First-principles data

r2SCAN with HSE06 band edges run on Al11NO15 (P1, no. 1), N-site C (CN) finished: number of singly occupied orbitals in the +3 charge state = 0.00, number of singly occupied orbitals in the +2 charge state = 1, number of singly occupied orbitals in the +1 charge state = 0.00, number of singly occupied orbitals in the 0 charge state = 1, number of singly occupied orbitals in the -1 charge state = 0.00
r2SCAN with HSE06 band edges run on Pb5O4(SO4) (P21/c), interstitial Cu finished: number of singly occupied orbitals in the +2 charge state = 1, number of singly occupied orbitals in the +1 charge state = 0.00, number of singly occupied orbitals in the 0 charge state = 1, number of singly occupied orbitals in the -1 charge state = 0.00
r2SCAN with HSE06 band edges run on SrSnO3 (Cmcm), N on O's site, site 8f at 0 0.37 0.55 (remark: further charges may be stable) finished: number of singly occupied orbitals in the 0 charge state = 1, number of singly occupied orbitals in the -1 charge state = 0.00
r2SCAN+rVV10 with HSE06 band edges run on rubidium sodium sulfide RbNaS (P4/nmm, no. 129), vacancy on the S sublattice (VS) (remark: further charges may be stable) finished: number of singly occupied orbitals in the +2 charge state = 0.00, number of singly occupied orbitals in the +1 charge state = 1, number of singly occupied orbitals in the 0 charge state = 0.00
r2SCAN with HSE06 band edges run on YPtSb (yttrium platinum antimonide) (F-43m, no. 216), Sb-site O (OSb) finished: number of singly occupied orbitals in the 0 charge state = 1, number of singly occupied orbitals in the -1 charge state = 0.00
r2SCAN with HSE06 band edges run on lanthanum zirconium oxide La4Zr3O12 (P1, no. 1), Zr-on-La antisite defect (ZrLa), 1a site at (0.56, 0.09, 0.26) finished: number of singly occupied orbitals in the +1 charge state = 0.00, number of singly occupied orbitals in the 0 charge state = 1, number of singly occupied orbitals in the -1 charge state = 0.00
r2SCAN with HSE06 band edges run on cassiterite (tin(IV) oxide), Sn-site Y (YSn) (remark: further charges may be stable) finished: number of singly occupied orbitals in the 0 charge state = 1, number of singly occupied orbitals in the -1 charge state = 0.00
r2SCAN with HSE06 band edges run on SrSeO3 (strontium selenite) (P21/m, no. 11), Sr-site Li (LiSr) (remark: further charges may be stable) finished: number of singly occupied orbitals in the 0 charge state = 1, number of singly occupied orbitals in the -1 charge state = 0.00
r2SCAN+rVV10 with HSE06 band edges run on ordered AgGa0.5Al0.5Se2 (I-4, no. 82), vacancy on the Se sublattice (VSe) finished: number of singly occupied orbitals in the +2 charge state = 0.00, number of singly occupied orbitals in the 0 charge state = 0.00, number of singly occupied orbitals in the -1 charge state = 1
r2SCAN with HSE06 band edges run on Ge3O8Sr2 (C2/m, no. 12), Ge-site As (AsGe), 2a site at (0, 0, 0) finished: number of singly occupied orbitals in the +1 charge state = 0.00, number of singly occupied orbitals in the 0 charge state = 1, number of singly occupied orbitals in the -1 charge state = 0.00
r2SCAN with HSE06 band edges run on CdO6Rb2Se2 (R-3m, no. 166), O-site N (NO) finished: number of singly occupied orbitals in the +1 charge state = 0.00, number of singly occupied orbitals in the 0 charge state = 1, number of singly occupied orbitals in the -1 charge state = 0.00
r2SCAN with HSE06 band edges run on MgCN2 (R-3m), V on Mg's site finished: number of singly occupied orbitals in the +2 charge state = 1, number of singly occupied orbitals in the +1 charge state = 2, number of singly occupied orbitals in the 0 charge state = 3, number of singly occupied orbitals in the -3 charge state = 0.00
r2SCAN+rVV10 with HSE06 band edges run on AlCdSbTe (R3m, no. 160), vacancy on the Cd sublattice (VCd) (remark: further charges may be stable) finished: number of singly occupied orbitals in the -1 charge state = 1, number of singly occupied orbitals in the -2 charge state = 0.00
r2SCAN with HSE06 band edges run on HgBeS2 (I-42d), S on Hg's site finished: number of singly occupied orbitals in the +2 charge state = 0.00, number of singly occupied orbitals in the +1 charge state = 1, number of singly occupied orbitals in the 0 charge state = 0.00, number of singly occupied orbitals in the -1 charge state = 1, number of singly occupied orbitals in the -2 charge state = 0.00
r2SCAN with HSE06 band edges run on NbFeSb (niobium iron antimonide) (F-43m, no. 216), vacancy on the Nb sublattice (VNb) finished: number of singly occupied orbitals in the 0 charge state = 1, number of singly occupied orbitals in the -1 charge state = 2, number of singly occupied orbitals in the -2 charge state = 3, number of singly occupied orbitals in the -3 charge state = 2
r2SCAN+rVV10 with HSE06 band edges run on cinnabar-type HgSe (P3221), Hg on Se's site finished: number of singly occupied orbitals in the +2 charge state = 0.00, number of singly occupied orbitals in the +1 charge state = 1, number of singly occupied orbitals in the 0 charge state = 0.00
r2SCAN+rVV10 with HSE06 band edges run on BaBi2O4 (C2/m), Pb on Bi's site, site 4i at 0.1 0 0.81 finished: number of singly occupied orbitals in the +1 charge state = 0.00, number of singly occupied orbitals in the 0 charge state = 1, number of singly occupied orbitals in the -1 charge state = 0.00
r2SCAN with HSE06 band edges run on zinc beryllium selenide ZnBeSe2 (I-42d, no. 122), vacancy on the Be sublattice (VBe) (remark: further charges may be stable) finished: number of singly occupied orbitals in the -1 charge state = 1, number of singly occupied orbitals in the -2 charge state = 0.00
r2SCAN+rVV10 with HSE06 band edges run on magnesium zinc telluride Mg2ZnTe3 (Cc, no. 9), Mg-site Fe (FeMg), 4a site at (0, 0.08, 0) (remark: further charges may be stable) finished: number of singly occupied orbitals in the +1 charge state = 5, number of singly occupied orbitals in the 0 charge state = 4, number of singly occupied orbitals in the -1 charge state = 3
r2SCAN with HSE06 band edges run on MgSe2O5 (Pbcn), O vacancy, site 8d at 0.19 0.21 0.16 (remark: further charges may be stable) finished: number of singly occupied orbitals in the +2 charge state = 0.00, number of singly occupied orbitals in the +1 charge state = 1, number of singly occupied orbitals in the 0 charge state = 0.00
r2SCAN with HSE06 band edges run on K3B6O10Br (R3m), Ba on K's site finished: number of singly occupied orbitals in the +1 charge state = 0.00, number of singly occupied orbitals in the 0 charge state = 1, number of singly occupied orbitals in the -1 charge state = 0.00
r2SCAN with HSE06 band edges run on lanthanum indium sulfide LaInS3 (Pnma, no. 62), In-on-S antisite defect (InS), 4c site (0.35, 0.25, 0.51) (remark: further charges may be stable) finished: number of singly occupied orbitals in the +3 charge state = 0.00, number of singly occupied orbitals in the +2 charge state = 1, number of singly occupied orbitals in the 0 charge state = 1, number of singly occupied orbitals in the -1 charge state = 0.00
r2SCAN+rVV10 with HSE06 band edges run on Ca2S5Sb2 (P21/c, no. 14), S-on-Sb antisite defect (SSb), 4e site (0.38, 0.66, 0.95) finished: number of singly occupied orbitals in the +1 charge state = 0.00, number of singly occupied orbitals in the 0 charge state = 1, number of singly occupied orbitals in the -1 charge state = 0.00
r2SCAN with HSE06 band edges run on MgO (Fm-3m), interstitial Ni (remark: further charges may be stable) finished: number of singly occupied orbitals in the +2 charge state = 2, number of singly occupied orbitals in the +1 charge state = 1, number of singly occupied orbitals in the 0 charge state = 0.00